alpha-quartz SiO2 (space group P3221, No. 154), complex formed by a substitutional C impurity at the Si site and an interstitial Na atom, charge 0, spin 1/2, about C1 symmetry, nucleus: C with 3 O at 1.32 to 1.38 Å, part of the defect and with the most spin by HSE06 -> smallest-magnitude principal value of the ¹³C hyperfine tensor 396 MHz, ¹³C hyperfine tensor eigenvalue with the second-largest absolute value 397 MHz, ¹³C hyperfine principal value A_zz (largest in magnitude) 612 MHz, core polarisation term of the ¹³C isotropic HFCC -73.6 MHz
zinc blende ZnSe, substitutional Nb impurity at the Zn site by DD-RSH-CAM (remark: less sure for a partly filled d or f shell) -> E(2+/1+) - E_VBM 0.60 eV, E_CBM - E(2+/1+) 2.48 eV, E(1+/0) - E_VBM 2.51 eV, E_CBM - E(1+/0) 0.58 eV
an adlayer of atomic Cl on Al-terminated D023-ZrAl3(110), 1.47 nm² cell by rev-vdW-DF2 -> work function at an adsorbate density of 0.7 nm⁻² 4.30 eV, average net Bader charge on each adsorbate at 0.7 nm^-2 -0.88 e, work function at an adsorbate density of 2.7 nm⁻² 4.62 eV, average net Bader charge on each adsorbate at 2.7 nm^-2 -0.88 e, work function at an adsorbate density of 4.1 nm⁻² 4.81 eV, average net Bader charge on each adsorbate at 4.1 nm^-2 -0.87 e
gaseous Sn(CH2tBu)Cl3, name: trichloro(neopentyl)tin by G0W0@ωB97X-D3(BJ)//ωB97X-D3(BJ) (remark: not checked against measurements) -> electron binding energy of occupied level 8, numbered downward from the highest with degenerate levels taken together 13.5 eV, electron binding energy of occupied level 9, numbered downward from the highest with degenerate levels taken together 13.8 eV, electron binding energy of occupied level 10, numbered downward from the highest with degenerate levels taken together 14.4 eV, electron binding energy of occupied level 11, numbered downward from the highest with degenerate levels taken together 14.9 eV, electron binding energy of occupied level 12, numbered downward from the highest with degenerate levels taken together 15.6 eV, electron binding energy of occupied level 13, numbered downward from the highest with degenerate levels taken together 16.2 eV
clean amorphous HfO2 surface, surface Hf atom (bonded to 5 O, and to Br of the adsorbate; 1.7 Å below the adsorbate-free surface's top heavy atom) beside reacted HBr (split into Br (on Hf) and H (on O)), surface concentration Γ = 0.84 nm⁻² by r2SCAN on r2SCAN+rVV10 geometries (remark: one small patch, and a learned potential made the glass; other products may be lower) -> Bader charge on Hf in the ground state 2.58 e, Bader atomic charge q(Hf) in the core-hole final state, hole charge counted 2.65 e
amorphous In-Ga-Zn oxide (In:Ga:Zn = 2:3:1), O atom (bonded to 2 In, 1 Ga and 1 Zn; 3.25 Å from the defect) at an O vacancy with one H 2.9 Å away (charge -1; as H on metal; the missing O was bonded to 2 In and 2 Ga; the metals nearest to the vacant site are Zn at 0.9 Å, In at 2.2 Å, In at 2.4 Å, Ga at 2.6 Å and Zn at 3.4 Å) by r²SCAN (remark: such values missed their lab check; a learned potential made the glass; metals trap two of the electrons, and in HSE06 such forms are almost never as stable as charge +1) -> ¹⁷O quadrupole coupling C_Q (eQV_zz/h) -3.31 MHz, asymmetry η_Q of the quadrupole coupling tensor 0.52
clean rutile TiO2(110), N atom (in C6H14N; bonded to 2 C, and to Ti of the surface) of the adsorbed product of the step SiH3(NiPr2) → SiH3* + NiPr2*, surface concentration Γ = 0.87 nm⁻² by r2SCAN ΔSCF on r2SCAN+rVV10 geometries (remark: not checked against measurements; the product may have lower forms) -> N 1s CLS (reference: N bonded to 2 C and Si in SiH3(NiPr2) gas) -0.40 eV, initial-state N 1s core-level binding-energy shift (reference: N bonded to 2 C and Si in gaseous SiH3(NiPr2)) 1.73 eV, final-state effect on the nitrogen 1s binding-energy shift relative to nitrogen bonded to 2 C and Si in gas-phase SiH3(NiPr2) -2.13 eV
the gas-phase protolysis Al(CH3)I2 + HI → AlI3 + CH4 by ωB97M-V//ωB97X-D3(BJ) (remark: this method missed its lab check on activation energies) -> activation enthalpy at 298 K relative to the separated reactants on the singlet surface 27.2 kJ mol⁻¹
gaseous GaCl2(NEtMe), name: dichloro(ethylmethylamido)gallium by binary-encounter-Bethe (BEB) theory on Hartree-Fock orbitals with an ωB97M-V threshold (remark: this method missed its lab check) -> peak total electron-impact ionisation cross-section 18.5 Å²
TiSi2 (space group Cmcm, No. 63), vacancy-mediated Ta diffusion, replacing titanium, paired with a titanium vacancy, with a < c < b by r²SCAN (remark: not checked against measurements; an upper bound; activation energies built on it missed their lab check) -> energy barrier for migration parallel to [100] 5.53 eV, upper bound on the migration barrier within the (010) plane 6.03 eV, upper bound on the 3D migration barrier 7.39 eV, highest saddle-point energy for solute jumps, relative to the most stable solute–vacancy pair 4.74 eV
hydroxylated bixbyite Y2O3(111) (3.1 bridging OH nm⁻²), reaction O-Y(MeCp)2* + H2O → O-Y(MeCp)(OH)* + MeCpH (co-reactant's ligand exchange; following O-H* + Y(MeCp)3 → O-Y(MeCp)2* + MeCpH; the grafted Y is bonded to one O and one OH of the surface), surface supercell of 1.94 nm² by transition-state theory on rev-vdW-DF2//r2SCAN+rVV10 (remark: r2SCAN+rVV10 missed its lab check on barriers; the barrier may be largely the molecule's release from another site; the products lie above the transition state) -> base-10 logarithm of the rate constant (s⁻¹) at 400 °C, with the adsorbed state as the initial state 7.1
intergranular diffusion of N along the Σ5 (001) twist grain boundary of fcc Ir by r²SCAN (remark: this method missed its lab check) -> nitrogen interstitial migration energy in the [310] direction 1.78 eV, nitrogen interstitial migration energy in the [-130] direction 1.78 eV
otherwise clean GaAs(111)A-2×2, reaction Cl* + H* → HCl(g) (recombinative desorption) at two bonded surface atoms (Ga-Cl and As-H), 1.66 nm² cell by HSE06-D3(BJ)//r2SCAN+rVV10 (remark: not checked against measurements) -> ΔE_rxn (separated products) 1.12 eV, reaction energy, final state = products on the surface before desorption 0.82 eV, desorption energy E_des (gaseous product) 0.30 eV
In-Ga-Zn oxide (amorphous, 2:1:3 metal atomic ratio), O atom (bonded to 1 In, 1 Ga and 1 Zn at 1.87 to 2.06 Å), defect-free quenched configuration #4 by r²SCAN (remark: such values missed their lab check; a learned potential made the glass) -> ¹⁷O quadrupole coupling C_Q (eQV_zz/h) 6.15 MHz, asymmetry η_Q of the quadrupole coupling tensor 0.37
*CH2CCH → *CHCCH + *H on the N/Ti-terminated TiN(100) facet by optB88-vdW//rev-vdW-DF2 (remark: not checked against measurements) -> energy change of the surface reaction, each species adsorbed on its own 1.24 eV
oxygen vacancy with added NH near the interface of orthorhombic HfO2(100) on amorphous SiO2, located 0.3 Å inside the orthorhombic HfO2 layer from interface 1 by r²SCAN (remark: one site in one model; this method missed its lab check) -> relaxed N-H bond length, charge 0 1.022 Å, harmonic N-H stretch wavenumber, charge state 0 3412 cm-1, anharmonic N-H stretch vibration wavenumber, q = 0 3260 cm-1, harmonic N-D stretching-mode wavenumber in the 0 charge state 2493 cm-1, anharmonic N-D stretching frequency, charge state 0 2411 cm-1
substitutional Ga on the Nb site in amorphous Ni60Nb40, arithmetic mean over sites by PBEsol on r2SCAN geometries (remark: not checked against measurements; a learned potential made the glass; only 1 site gave a value; sites were chosen for an easy hop of the host's atom) -> dopant–vacancy pair binding energy, adjacent Nb vacancy, positive if attractive -0.15 eV, E_m into a neighbouring V_Nb 0.30 eV
Langmuir–Hinshelwood step Ru(CH2CHCHCH2)(CO)3* + O* → Ru(CH2CHCHCH2)(CO)2* + CO2* on the (0001) surface of Ru precovered with 10.1 O per nm², A = 1.59 nm² by rev-vdW-DF2 (remark: this method missed its lab check on clean surfaces' barriers; a ligand is bound by another atom than usual; the barrier may be too high, as the path starts above the reactants' lowest state; the barrier may be too low, as DFT didn't follow the whole path; a lower path may have been missed) -> reaction barrier referenced to the separately adsorbed reactants 1.97 eV
amorphous gallium-zinc oxide (1:2 Ga:Zn), O atom (bonded to 1 Ga and 2 Zn; 3.73 Å from the defect) at an O vacancy (charge +2; the missing O was bonded to 1 Ga and 2 Zn; nearest metals Zn at 2.0 Å, Ga at 2.0 Å, Zn at 2.2 Å, Ga at 3.2 Å and Zn at 3.2 Å) by r²SCAN (remark: not checked against measurements; a learned potential made the glass; includes a lasting rearrangement of the glass; without the cell's charged background, about 0.2 eV higher per unit of positive charge; with the core hole its sign may differ) -> initial-state O 1s core-level shift (CLS) from the mean O binding energy in the defect-free film -0.59 eV, change in the atom's initial-state O 1s binding energy on introducing the defect -0.10 eV
the reactant complex of the gas-phase oxidative addition Ru(CO)3 + PH3 → RuH(PH2)(CO)3, singlet by ωB97X-D3(BJ) -> entropy with respect to the infinitely separated reactants (298 K, 1 bar) -152.9 J/(mol K), sum of Hirshfeld charges on the atoms of the first reactant -0.19 e
amorphous Si2N2O with 1.7 NH2, 3.4 OH and 3.4 NH per nm², C atom (in CH3O3S, which has no bond to the surface; bonded to 3 H and S) of reacted MeSO3H (split into CH3O3S (with no bond to the surface) and H (on N)), coverage 0.85 per nm² by PBEsol ΔSCF on r2SCAN+rVV10 geometries (remark: not checked against measurements; one small patch, and a learned potential made the glass; the surface is metastable, as it has a lower form; other products may be lower) -> C 1s core-electron binding energy shift (ΔCEBE) from C attached to 3 H and one S in gaseous MsOH -2.00 eV
amorphous indium-zinc oxide (1:1 In:Zn), O vacancy (charge +2) by r²SCAN (remark: not checked against measurements; a learned potential made the glass; with the core hole its sign may differ; some sites aren't minima in HSE06; some sites include a lasting rearrangement of the glass) -> site-to-site 1σ variation in the initial-state O 1s CLS for 32 sites, each an average over O within 4 Å of the defect, relative to the same atoms without the defect 0.14 eV
additional nickel atom in the amorphous La2Hf2O7 matrix, charge: 0, configurational average over supercells by HSE06 on r2SCAN geometries (remark: not checked against measurements; a learned potential made the glass; an electronic state is unsure) -> diffusion barrier for 10 Å of travel starting at the global-minimum site 1.61 eV
Co (space group Fm-3m, No. 225), substitutional Cu, supercell size: 108 sites by r²SCAN -> μ(Cu) 0.03 Bohr magnetons